[r2SCANh] MnBiNbO5 (space group P1): computed largest eigenvalue gap in the neighborhood of the Fermi level = 3.515 eV, computed highest occupied to lowest unoccupied eigenvalue gap = 3.515 eV, max. atomic spin moment ms = 4.376 μ_B